First-principles data

CaYGa2 in P4/mmm by r²SCAN → absorption of a small sphere in water (400 to 700 nm) 13 μm²/μm³, absorption of a small sphere in water (700 to 1350 nm) 6.0 μm²/μm³
Ta3Mo2Mn in Cmmm by r²SCAN → absorption of a small sphere in water (400 to 700 nm) 11 μm²/μm³, absorption of a small sphere in water (700 to 1350 nm) 5.0 μm²/μm³
Cu9Au2Zn in P4/mmm by r²SCAN → absorption of a small sphere in water (400 to 700 nm) 29 μm²/μm³, absorption of a small sphere in water (700 to 1350 nm) 0.94 μm²/μm³
BaSrZrNbO6 in F-43m by r²SCAN → absorption of a small sphere in water (400 to 700 nm) 2.6 μm²/μm³, absorption of a small sphere in water (700 to 1350 nm) 34 μm²/μm³
InNb4O5F in P4/mmm by r²SCAN → absorption of a small sphere in water (400 to 700 nm) 13 μm²/μm³, absorption of a small sphere in water (700 to 1350 nm) 3.1 μm²/μm³
La2RhPdP2O2 in P-4m2 by r²SCAN → absorption of a small sphere in water (400 to 700 nm) 14 μm²/μm³, absorption of a small sphere in water (700 to 1350 nm) 14 μm²/μm³
C16 copper dialuminide by r²SCAN → absorption of a small sphere in water (400 to 700 nm) 8.0 μm²/μm³, absorption of a small sphere in water (700 to 1350 nm) 3.3 μm²/μm³
Ir4ZnB3 in Pmmm by r²SCAN → absorption of a small sphere in water (400 to 700 nm) 13 μm²/μm³, absorption of a small sphere in water (700 to 1350 nm) 8.1 μm²/μm³
La3Cu2Zn2Si4 in Immm by r²SCAN → absorption of a small sphere in water (400 to 700 nm) 12 μm²/μm³, absorption of a small sphere in water (700 to 1350 nm) 5.3 μm²/μm³
MoNiIr2 in I4/mmm by r²SCAN → absorption of a small sphere in water (400 to 700 nm) 6.1 μm²/μm³, absorption of a small sphere in water (700 to 1350 nm) 3.5 μm²/μm³
InGe6Se8 in R-3 by r2SCAN+rVV10 → absorption of a small sphere in water (400 to 700 nm) 7.6 μm²/μm³, absorption of a small sphere in water (700 to 1350 nm) 2.2 μm²/μm³
Ni5CuB2 in Immm by r²SCAN → absorption of a small sphere in water (400 to 700 nm) 18 μm²/μm³, absorption of a small sphere in water (700 to 1350 nm) 5.2 μm²/μm³
CaLa5Al3 in P63/mcm by r²SCAN → absorption of a small sphere in water (400 to 700 nm) 18 μm²/μm³, absorption of a small sphere in water (700 to 1350 nm) 4.4 μm²/μm³
Mg2AlSi2 in P-1 by r²SCAN → absorption of a small sphere in water (400 to 700 nm) 8.8 μm²/μm³, absorption of a small sphere in water (700 to 1350 nm) 5.2 μm²/μm³
ordered ZnGa0.5Al1.5 in P6_3/mmc by r²SCAN → absorption of a small sphere in water (400 to 700 nm) 2.7 μm²/μm³, absorption of a small sphere in water (700 to 1350 nm) 0.78 μm²/μm³
YMg2Si2 in I4/mmm by r²SCAN → absorption of a small sphere in water (400 to 700 nm) 18 μm²/μm³, absorption of a small sphere in water (700 to 1350 nm) 6.8 μm²/μm³
YCuGa2Al in I-4m2 by r²SCAN → absorption of a small sphere in water (400 to 700 nm) 14 μm²/μm³, absorption of a small sphere in water (700 to 1350 nm) 4.8 μm²/μm³
Ti2Pt9Al in P4/mmm by r²SCAN → absorption of a small sphere in water (400 to 700 nm) 7.1 μm²/μm³, absorption of a small sphere in water (700 to 1350 nm) 2.8 μm²/μm³
Pd15Sn4Te in P4/mmm by r²SCAN → absorption of a small sphere in water (400 to 700 nm) 14 μm²/μm³, absorption of a small sphere in water (700 to 1350 nm) 3.0 μm²/μm³
Nb2Pt3 in Immm by r²SCAN → absorption of a small sphere in water (400 to 700 nm) 11 μm²/μm³, absorption of a small sphere in water (700 to 1350 nm) 4.8 μm²/μm³
CaYCu2Ge2 in P-3m1 by r²SCAN → absorption of a small sphere in water (400 to 700 nm) 30 μm²/μm³, absorption of a small sphere in water (700 to 1350 nm) 5.4 μm²/μm³
SrPdIn2Sn in I4mm by r²SCAN → absorption of a small sphere in water (400 to 700 nm) 15 μm²/μm³, absorption of a small sphere in water (700 to 1350 nm) 6.4 μm²/μm³
La2NiGa in P21/m by r²SCAN → absorption of a small sphere in water (400 to 700 nm) 16 μm²/μm³, absorption of a small sphere in water (700 to 1350 nm) 5.7 μm²/μm³
LaAu2AlSn in P4/nmm by r²SCAN → absorption of a small sphere in water (400 to 700 nm) 17 μm²/μm³, absorption of a small sphere in water (700 to 1350 nm) 7.3 μm²/μm³